Relaxed structures from a DFT study of Li on Ga's site at the threading screw (c-type) dislocation in GaN (P63mc)

They can include metastable forms and reference structures, such as a clean host or a free molecule. Learned potentials proposed many of the starting structures, and made any amorphous part.

The defect in the dipole's cell (Ga335LiN336, charge -1, net moment 1 μB), relaxed in r2SCAN:
672
Lattice="17.5781 -19.2567 2.5678 20.6375 19.2567 -2.5087 0 0 10.3674" pbc="T T T"
N 15.38 13.306 -1.391
N 16.965 10.539 -1.339
N 23.313 10.561 -1.303
N 24.897 13.326 -1.29
N 20.139 10.553 -1.243
N 18.548 13.314 -1.187
N 21.723 13.323 -1.159
N 23.294 16.092 -0.988
Ga 13.749 8.707 -0.918
Ga 26.525 8.721 -0.889
N 20.119 16.085 -0.945
Ga 15.346 11.463 -0.8
Ga 15.343 5.955 -0.66
Ga 24.925 5.982 -0.683
Ga 16.94 8.709 -0.684
Ga 23.33 8.725 -0.669
Ga 24.927 11.472 -0.732
Ga 20.135 8.719 -0.599
Ga 18.536 11.464 -0.618
Ga 21.731 11.47 -0.597
Ga 16.936 14.216 -0.571
Ga 18.54 5.966 -0.512
Ga 21.733 5.977 -0.517
Ga 20.126 14.216 -0.458
Ga 23.321 14.221 -0.508
Ga 23.33 3.24 -0.356
Ga 16.952 3.215 -0.33
Ga 20.144 3.225 -0.284
N 4.25 3.242 -0.249
Ga 18.516 16.962 -0.237
Ga 21.703 16.966 -0.222
Ga 12.196 0.462 0.02
Ga 15.383 0.468 -0.01
Ga 18.568 0.471 -0.001
Ga 21.745 0.483 0.002
N 32.81 3.218 0.037
N 7.495 3.232 0.059
N 9.263 0.389 0.234
Ga 2.631 2.289 0.235
Ga 23.388 -2.262 0.369
Ga 5.827 2.287 0.354
Ga 34.449 2.263 0.392
N 28.277 -3.153 0.47
Ga 13.823 -2.285 0.48
N 9.052 5.954 0.501
N 31.231 5.957 0.486
Ga 26.583 -2.242 0.596
N 29.58 3.205 0.631
Ga 31.246 2.214 0.652
N 10.619 8.709 0.693
N 29.656 8.723 0.739
Ga 24.985 -5.01 0.774
N 8.948 -3.15 0.778
N 10.738 3.217 0.807
N 7.43 -5.93 0.921
Ga 12.242 -5.028 0.909
Ga 10.633 -2.247 0.939
Ga 9.05 2.387 0.872
Ga 7.393 5.035 0.872
Ga 32.869 4.999 0.87
N 28.067 5.957 0.932
N 12.22 5.949 0.971
N 13.791 8.702 1.038
Ga 10.649 -7.779 1.144
Ga 26.572 -7.77 1.074
N 31.388 -3.16 1.147
Ga 8.986 7.784 1.148
N 26.487 8.726 1.068
Ga 28.162 -4.982 1.175
N 15.39 11.446 1.153
N 24.901 11.493 1.224
N 5.815 -3.167 1.318
N 26.5 3.165 1.322
Ga 29.715 4.996 1.315
N 15.37 5.924 1.297
N 24.903 5.951 1.272
N 16.963 8.691 1.27
N 23.314 8.719 1.285
N 18.554 11.464 1.335
Ga 29.741 -7.777 1.443
Ga 9.063 -4.99 1.364
N 13.798 3.14 1.437
Ga 10.581 5.028 1.39
N 18.549 5.935 1.443
N 21.729 5.947 1.438
N 20.138 8.706 1.354
N 21.727 11.479 1.357
N 16.98 14.223 1.382
N 23.311 14.251 1.447
Ga 7.478 -7.778 1.499
N 34.528 -3.17 1.519
Ga 29.758 -2.188 1.537
Ga 12.162 7.793 1.535
Ga 28.116 7.79 1.546
N 20.14 14.237 1.495
N 16.969 3.168 1.627
N 23.332 3.181 1.601
Ga 13.756 10.544 1.645
Ga 31.331 -5.019 1.683
N 7.164 -0.373 1.666
N 28.277 0.347 1.666
N 20.151 3.18 1.672
Ga 26.524 10.558 1.717
N 18.551 16.996 1.716
N 21.717 17.002 1.732
Ga 5.877 -5.035 1.786
N 4.166 -0.391 1.809
Ga 28.155 2.302 1.818
Ga 26.535 5.047 1.806
Ga 15.345 7.788 1.838
Ga 24.932 7.805 1.844
Ga 15.368 13.267 1.841
Ga 7.396 -2.255 1.892
N 1.027 -0.409 1.856
N 32.894 -0.376 1.887
N 36.075 -0.41 1.919
N 15.411 0.396 1.946
N 24.975 0.409 1.921
Ga 13.749 5.031 1.867
Ga 16.949 10.533 1.892
Ga 23.334 10.557 1.926
Ga 24.929 13.314 1.938
N 12.25 0.292 1.975
N 18.585 0.419 1.955
N 21.771 0.425 1.958
Ga 18.543 7.794 1.995
Ga 21.738 7.804 1.997
Ga 20.139 10.548 1.987
Ga 18.542 13.29 2.042
N 29.536 -0.295 2.063
Ga 12.228 2.221 2.053
Ga 16.948 5.045 2.094
Ga 23.339 5.057 2.075
Ga 21.733 13.303 2.07
Ga 4.248 -2.28 2.19
Ga 32.915 -2.287 2.157
N 2.621 2.353 2.191
Ga 20.144 5.052 2.157
Ga 23.321 16.057 2.239
N 15.398 -16.029 2.315
N 18.612 -16.022 2.255
N 17.014 -2.337 2.275
N 20.205 -2.326 2.254
N 23.41 -2.324 2.327
Ga 8.805 0.345 2.309
Ga 15.379 2.29 2.315
Ga 24.948 2.311 2.26
N 5.806 2.381 2.304
Ga 20.126 16.046 2.284
N 13.835 -2.362 2.432
Ga 18.562 2.301 2.391
Ga 21.752 2.309 2.384
N 34.438 2.347 2.354
N 17.002 -13.291 2.509
N 20.213 -13.284 2.513
N 18.611 -5.072 2.482
N 21.81 -5.063 2.527
N 18.608 -10.55 2.609
N 17.009 -7.815 2.631
N 20.211 -7.807 2.615
N 15.416 -5.082 2.584
N 26.647 -2.351 2.569
Ga 2.6 0.462 2.592
Ga 5.717 0.474 2.586
N 13.789 -13.295 2.669
N 23.426 -13.286 2.691
N 15.402 -10.556 2.69
N 21.815 -10.544 2.683
N 25.009 -5.05 2.729
Ga 17.003 -0.453 2.695
Ga 20.181 -0.445 2.693
Ga 23.371 -0.433 2.71
Ga 26.574 -0.436 2.711
Ga 34.488 0.444 2.694
Ga 31.376 0.524 2.71
Ga 37.653 0.453 2.67
N 31.217 2.404 2.657
Ga 17.011 -16.974 2.807
N 13.81 -7.82 2.798
N 23.413 -7.799 2.751
Ga 13.844 -0.46 2.751
N 8.964 2.272 2.828
N 7.423 5.063 2.826
N 32.843 5.06 2.829
N 12.198 -10.544 2.917
N 25.016 -10.547 2.914
N 12.231 -5.094 2.861
N 10.679 -2.422 2.899
N 26.602 -7.794 3.031
Ga 18.614 -3.202 2.973
Ga 21.802 -3.189 3.005
Ga 4.2 3.213 2.978
Ga 15.413 -14.234 3.135
Ga 18.605 -14.223 3.064
Ga 21.793 -14.219 3.148
N 10.609 -7.777 3.101
N 28.203 -5.062 3.132
Ga 15.441 -3.213 3.065
Ga 10.715 -0.536 3.107
N 9.032 7.771 3.106
Ga 17.014 -11.477 3.242
Ga 20.201 -11.466 3.241
Ga 17.025 -5.964 3.203
Ga 20.208 -5.952 3.178
Ga 25.003 -3.164 3.173
Ga 15.428 -8.727 3.345
Ga 18.612 -8.715 3.257
Ga 21.797 -8.705 3.321
Ga 23.392 -5.939 3.304
N 9.011 -4.995 3.326
Ga 7.376 3.182 3.271
Ga 32.852 3.174 3.263
N 29.633 5.002 3.284
Ga 13.825 -11.482 3.396
Ga 23.385 -11.464 3.401
N 29.785 -7.794 3.4
Ga 13.851 -5.98 3.385
Ga 12.3 -3.244 3.364
N 10.626 4.975 3.352
Ga 24.977 -8.706 3.534
N 7.434 -7.76 3.457
N 29.931 -2.482 3.481
N 12.203 7.757 3.493
N 28.069 7.782 3.504
Ga 12.237 -8.716 3.574
Ga 26.561 -5.945 3.598
N 31.416 -5.082 3.632
N 13.788 10.535 3.601
Ga 10.649 -11.484 3.687
Ga 10.654 -5.942 3.728
N 5.846 -4.983 3.745
Ga 28.198 -3.233 3.696
Ga 8.979 5.931 3.725
Ga 31.284 5.923 3.713
N 26.489 10.557 3.673
N 27.957 2.243 3.771
N 13.794 4.989 3.825
N 26.459 5.036 3.761
N 15.374 7.768 3.794
N 24.895 7.799 3.799
N 16.962 10.54 3.846
N 15.371 13.31 3.794
Ga 9.063 -8.706 3.904
Ga 28.151 -8.706 3.866
N 7.43 -2.173 3.85
Ga 29.67 3.162 3.898
N 18.55 7.783 3.948
Ga 10.572 8.708 3.921
N 20.139 10.551 3.941
N 23.313 10.56 3.88
N 24.897 13.324 3.894
Ga 29.751 -5.959 4.03
Ga 9.078 -3.17 3.982
N 12.24 2.179 3.998
Ga 10.563 3.141 3.999
N 16.963 5.015 4.049
N 23.302 5.039 4.028
N 21.724 7.795 3.951
Ga 29.703 8.705 3.966
N 18.548 13.309 3.997
N 21.723 13.322 4.025
Ga 7.478 -5.937 4.148
N 32.994 -2.277 4.098
N 4.258 -2.234 4.146
Ga 29.726 -0.704 4.15
N 20.135 5.029 4.11
N 24.865 2.279 4.211
Ga 12.152 5.938 4.198
Ga 28.117 5.948 4.157
N 20.12 16.082 4.239
N 23.295 16.091 4.196
N 15.379 2.248 4.269
N 18.553 2.266 4.345
N 21.72 2.276 4.337
Ga 13.748 8.708 4.265
Ga 26.526 8.717 4.295
Ga 31.394 -3.292 4.404
Ga 15.342 11.466 4.383
Ga 5.896 -3.179 4.543
N 2.65 0.503 4.544
N 5.851 0.536 4.519
Ga 26.506 3.246 4.549
Ga 15.342 5.955 4.524
Ga 24.924 5.981 4.5
Ga 16.938 8.71 4.499
Ga 23.331 8.725 4.514
Ga 24.927 11.471 4.452
N 20.147 -0.483 4.646
N 34.512 0.493 4.63
N 37.681 0.494 4.622
Ga 20.135 8.719 4.585
Ga 18.535 11.462 4.566
Ga 21.731 11.47 4.587
Ga 16.934 14.212 4.615
N 13.773 -0.509 4.707
N 16.971 -0.491 4.65
N 23.295 -0.481 4.661
N 26.364 -0.493 4.66
N 31.298 0.368 4.664
Ga 13.74 3.203 4.659
Ga 18.538 5.967 4.672
Ga 21.731 5.978 4.666
Ga 20.125 14.215 4.725
Ga 23.321 14.22 4.676
N 17.005 -16.915 4.764
Ga 34.523 -3.226 4.754
Ga 23.321 3.243 4.826
N 18.594 -3.228 4.928
Ga 7.505 -0.405 4.904
Ga 27.968 0.508 4.878
N 4.25 3.243 4.935
Ga 16.949 3.216 4.854
Ga 20.139 3.227 4.899
Ga 18.511 16.962 4.94
N 18.605 -14.174 5.019
N 15.389 -3.235 5.021
N 21.797 -3.223 4.961
Ga 4.258 -0.449 5.042
Ga 21.702 16.966 4.961
N 15.404 -14.183 5.091
N 21.803 -14.165 5.102
N 20.21 -5.965 5.133
N 25.004 -3.218 5.133
Ga 1.057 -0.459 5.086
Ga 32.914 -0.504 5.113
N 10.464 -0.406 5.088
Ga 24.862 0.514 5.149
N 17.005 -11.445 5.196
N 20.209 -11.437 5.195
N 18.609 -8.705 5.21
N 17.003 -5.97 5.157
Ga 36.085 -0.467 5.155
Ga 12.195 0.462 5.204
Ga 15.38 0.468 5.173
Ga 18.561 0.471 5.183
Ga 21.727 0.484 5.185
N 7.495 3.233 5.243
N 32.768 3.169 5.227
N 15.403 -8.711 5.3
N 21.815 -8.703 5.275
N 13.794 -5.969 5.341
N 23.417 -5.962 5.26
N 12.165 -3.21 5.328
N 13.801 -11.453 5.352
N 23.412 -11.446 5.356
N 9.263 0.389 5.418
Ga 2.631 2.289 5.418
Ga 15.405 -16.066 5.543
Ga 18.596 -16.052 5.483
N 12.197 -8.711 5.531
N 25.017 -8.713 5.491
Ga 17.003 -2.285 5.504
Ga 20.189 -2.279 5.481
Ga 5.827 2.288 5.538
N 10.605 -11.478 5.646
N 26.618 -5.954 5.558
N 28.226 -3.176 5.646
Ga 23.375 -2.263 5.551
Ga 34.441 2.252 5.585
Ga 17.006 -13.308 5.738
Ga 20.192 -13.297 5.742
N 10.59 -5.942 5.688
Ga 18.608 -5.037 5.711
Ga 13.822 -2.286 5.664
N 31.221 5.943 5.67
N 9.052 5.956 5.685
Ga 18.604 -10.548 5.839
N 28.198 -8.722 5.824
Ga 20.203 -7.788 5.845
Ga 15.423 -5.043 5.814
Ga 21.796 -5.028 5.756
Ga 26.554 -2.237 5.776
N 29.563 3.161 5.845
Ga 13.823 -13.317 5.895
Ga 23.376 -13.299 5.918
Ga 15.418 -10.557 5.92
Ga 21.792 -10.541 5.912
N 9.02 -8.709 5.861
Ga 17.015 -7.797 5.862
N 10.62 8.714 5.877
N 29.656 8.719 5.923
Ga 13.829 -7.8 6.028
Ga 23.39 -7.783 5.98
N 29.787 -5.945 5.987
Ga 24.978 -5.013 5.956
N 8.948 -3.151 5.962
Ga 31.227 2.143 5.994
N 10.738 3.218 5.991
Ga 12.234 -10.56 6.144
Ga 24.979 -10.548 6.142
N 7.43 -5.931 6.105
Ga 12.241 -5.029 6.093
Ga 10.633 -2.247 6.123
Ga 9.05 2.388 6.056
Ga 7.394 5.036 6.056
Ga 32.855 4.974 6.056
N 28.065 5.949 6.111
N 12.22 5.951 6.155
N 13.79 8.707 6.222
Ga 10.649 -7.781 6.328
Ga 26.569 -7.774 6.259
N 31.354 -3.143 6.335
Ga 8.987 7.787 6.332
N 26.488 8.724 6.251
N 15.386 11.456 6.337
Ga 28.148 -4.986 6.363
N 24.901 11.492 6.408
Ga 9.062 -4.991 6.548
N 5.815 -3.167 6.502
N 26.47 3.18 6.507
Ga 29.711 4.98 6.51
N 15.368 5.926 6.481
N 24.897 5.957 6.455
N 16.96 8.695 6.454
N 20.136 8.709 6.538
N 23.312 8.721 6.469
N 18.552 11.468 6.52
N 21.725 11.481 6.541
Ga 29.739 -7.776 6.626
N 13.797 3.141 6.621
Ga 10.582 5.029 6.574
N 18.547 5.938 6.627
N 21.725 5.951 6.621
N 16.975 14.233 6.57
N 23.31 14.251 6.631
Ga 7.479 -7.779 6.683
N 34.525 -3.187 6.708
Ga 29.706 -2.161 6.7
Ga 12.162 7.795 6.719
Ga 28.116 7.784 6.73
N 20.138 14.238 6.679
N 7.165 -0.373 6.85
N 16.967 3.169 6.811
N 23.318 3.188 6.784
Ga 13.754 10.55 6.828
Ga 31.321 -5.006 6.866
N 28.091 0.357 6.855
N 20.145 3.182 6.855
Ga 26.524 10.557 6.9
N 18.548 16.999 6.896
N 21.715 17.003 6.916
Ga 5.877 -5.035 6.97
N 1.036 -0.408 7.04
N 4.17 -0.391 6.992
N 32.964 -0.403 7.016
Ga 28.105 2.294 7.005
Ga 26.527 5.053 6.991
Ga 15.344 7.79 7.021
Ga 24.93 7.808 7.029
Ga 15.361 13.28 7.023
Ga 7.396 -2.255 7.075
N 36.099 -0.409 7.108
N 15.409 0.396 7.13
N 18.579 0.42 7.139
N 21.754 0.427 7.142
N 24.928 0.421 7.111
Ga 13.749 5.033 7.05
Ga 16.945 10.538 7.075
Ga 23.333 10.559 7.11
Ga 24.928 13.315 7.121
N 29.35 -0.261 7.187
N 12.249 0.292 7.159
Ga 12.227 2.222 7.237
Ga 18.541 7.797 7.178
Ga 21.736 7.807 7.181
Ga 20.137 10.551 7.171
Ga 18.538 13.295 7.226
Ga 32.912 -2.248 7.336
Ga 16.946 5.046 7.278
Ga 20.142 5.055 7.341
Ga 23.335 5.062 7.259
Ga 21.731 13.304 7.253
N 18.61 -16.022 7.439
Ga 4.248 -2.281 7.374
N 20.201 -2.327 7.438
Ga 24.928 2.32 7.446
N 2.623 2.353 7.375
Ga 23.32 16.057 7.422
N 15.391 -16.032 7.5
N 17.011 -2.337 7.459
N 23.402 -2.323 7.511
Ga 8.806 0.345 7.492
Ga 15.377 2.29 7.499
N 34.444 2.344 7.542
N 5.807 2.381 7.488
Ga 20.122 16.048 7.465
N 13.834 -2.362 7.616
Ga 18.559 2.302 7.575
Ga 21.745 2.311 7.568
N 16.998 -13.293 7.693
N 20.212 -13.284 7.697
N 18.61 -5.073 7.666
N 21.809 -5.064 7.711
N 18.606 -10.551 7.792
N 17.007 -7.817 7.815
N 20.211 -7.808 7.799
N 15.415 -5.084 7.768
N 26.629 -2.333 7.757
Ga 2.604 0.463 7.776
Ga 5.718 0.474 7.77
N 13.777 -13.309 7.851
N 23.426 -13.285 7.875
N 15.397 -10.561 7.874
N 21.815 -10.544 7.867
N 23.413 -7.798 7.935
N 25.008 -5.047 7.913
Ga 13.842 -0.46 7.935
Ga 17 -0.453 7.88
Ga 20.172 -0.445 7.878
Ga 23.349 -0.431 7.895
Ga 26.522 -0.423 7.891
Ga 34.468 0.423 7.856
Ga 37.661 0.454 7.854
N 31.206 2.466 7.908
Ga 17.008 -16.975 7.991
N 13.809 -7.823 7.982
N 12.23 -5.095 8.045
Li 31.633 0.626 7.984
N 8.965 2.273 8.012
N 7.424 5.063 8.01
N 32.857 5.086 8.008
N 12.194 -10.551 8.101
N 25.018 -10.542 8.099
N 10.678 -2.423 8.083
Ga 18.604 -14.223 8.248
N 26.607 -7.781 8.217
Ga 15.44 -3.214 8.248
Ga 18.612 -3.203 8.157
Ga 21.799 -3.19 8.188
Ga 4.202 3.214 8.161
Ga 15.409 -14.238 8.32
Ga 21.793 -14.218 8.332
N 10.608 -7.779 8.285
N 28.211 -5.019 8.326
Ga 10.715 -0.537 8.291
N 9.033 7.772 8.29
Ga 17.012 -11.478 8.426
Ga 20.201 -11.466 8.425
Ga 18.612 -8.716 8.441
Ga 17.024 -5.966 8.386
Ga 20.207 -5.952 8.362
Ga 25 -3.163 8.355
Ga 32.847 3.188 8.435
Ga 15.426 -8.731 8.528
Ga 21.798 -8.705 8.504
Ga 23.393 -5.938 8.487
N 9.01 -4.996 8.509
Ga 12.3 -3.245 8.548
Ga 7.377 3.182 8.455
N 10.627 4.975 8.536
N 29.625 5.039 8.466
Ga 13.82 -11.491 8.58
Ga 23.386 -11.462 8.585
N 7.434 -7.761 8.641
N 29.785 -7.782 8.584
Ga 13.85 -5.982 8.568
Ga 24.981 -8.699 8.717
N 29.948 -2.37 8.671
N 12.204 7.758 8.677
N 28.066 7.791 8.687
Ga 12.235 -8.72 8.758
Ga 26.571 -5.926 8.781
N 31.409 -5.054 8.817
N 13.791 10.534 8.785
Ga 10.646 -11.493 8.873
Ga 10.653 -5.943 8.912
N 5.846 -4.984 8.928
Ga 28.226 -3.173 8.877
N 26.462 5.041 8.946
Ga 8.979 5.931 8.909
Ga 31.29 5.93 8.89
N 26.488 10.56 8.856
Ga 28.153 -8.7 9.049
N 7.43 -2.174 9.034
N 27.978 2.263 8.956
Ga 29.708 3.177 9.02
N 13.795 4.989 9.008
N 15.375 7.768 8.977
N 24.895 7.8 8.983
Ga 9.063 -8.709 9.088
Ga 29.869 -0.502 9.108
N 18.551 7.782 9.132
N 21.724 7.795 9.135
Ga 10.573 8.708 9.104
Ga 29.703 8.708 9.149
Ga 29.752 -5.945 9.212
Ga 9.078 -3.171 9.166
N 12.241 2.179 9.182
Ga 10.564 3.141 9.183
N 16.964 5.014 9.233
N 23.304 5.038 9.212
Ga 7.477 -5.938 9.332
N 4.256 -2.234 9.33
N 32.986 -2.241 9.297
N 20.137 5.028 9.294
Ga 28.118 5.958 9.341
N 24.879 2.282 9.398
Ga 12.153 5.938 9.381
N 15.381 2.248 9.453
N 18.556 2.266 9.529
N 21.727 2.275 9.522
Ga 31.385 -3.256 9.575
Ga 5.895 -3.179 9.726
N 2.647 0.502 9.729
N 5.85 0.536 9.703
Ga 26.521 3.252 9.732
N 16.976 -0.49 9.835
N 20.159 -0.482 9.832
N 23.326 -0.477 9.849
N 34.484 0.49 9.828
N 37.673 0.494 9.809
Ga 13.741 3.203 9.843
N 17.01 -16.913 9.948
Ga 34.515 -3.211 9.929
N 13.775 -0.509 9.891
N 26.452 -0.468 9.86
N 31.27 0.49 9.953
N 18.599 -3.227 10.112
N 21.806 -3.22 10.145
Ga 7.505 -0.405 10.088
Ga 28.038 0.554 10.056
N 18.608 -14.173 10.202
N 15.392 -3.234 10.205
Ga 4.256 -0.449 10.226
N 15.408 -14.181 10.275
N 21.804 -14.164 10.286
N 17.005 -5.968 10.341
N 20.213 -5.963 10.317
N 25.025 -3.209 10.318
Ga 1.052 -0.459 10.269
Ga 32.859 -0.468 10.272
Ga 36.072 -0.466 10.327
N 10.464 -0.406 10.272
Ga 24.902 0.514 10.328
N 17.008 -11.443 10.379
N 20.211 -11.436 10.378
N 18.611 -8.703 10.394
N 23.423 -5.958 10.444
N 13.807 -11.444 10.534
N 23.414 -11.444 10.54
N 15.405 -8.707 10.482
N 21.817 -8.701 10.459
N 13.795 -5.967 10.525
N 12.167 -3.209 10.512
Ga 15.405 -16.067 10.723
Ga 18.599 -16.05 10.666
N 12.199 -8.707 10.715
N 25.021 -8.709 10.674
N 26.628 -5.944 10.74
Ga 17.006 -2.285 10.687
Ga 20.195 -2.278 10.665
N 10.607 -11.468 10.829
Ga 17.009 -13.307 10.921
Ga 20.194 -13.295 10.925
N 10.591 -5.94 10.872
Ga 18.61 -5.036 10.895
Ga 21.8 -5.026 10.94
Ga 18.606 -10.546 11.022
N 9.02 -8.705 11.044
N 28.201 -8.72 11.007
Ga 17.017 -7.794 11.045
Ga 20.204 -7.787 11.028
Ga 15.424 -5.042 10.997
Ga 13.831 -13.307 11.077
Ga 23.377 -13.298 11.101
Ga 15.422 -10.552 11.103
Ga 21.794 -10.54 11.096
Ga 13.831 -7.798 11.211
Ga 23.393 -7.78 11.163
N 29.797 -5.946 11.169
Ga 12.237 -10.556 11.327
Ga 24.981 -10.546 11.325
